First-principles data

r2SCAN+rVV10 run on Si22C22O33H66 model of organosilicate glass (SiCOH) with a methyl-to-silicon ratio of 1, one N2 molecule, at one cell's bottleneck, centred 1.81 Å from the nearest atom of the undisturbed glass, closest contact N to H 2.46 Å (remark: the glass is a bond-switching model; one of the path's saddles is unconfirmed, so the barrier may be too low) finished: jump length across the barrier = 3.2 Å, largest net atomic displacement in the glass network on barrier crossing = 2.8 Å, single-hop migration barrier from the shallower site (coarser settings) = 0.09 eV, diffusion barrier of that individual hop from its more stable site, with coarser settings = 0.15 eV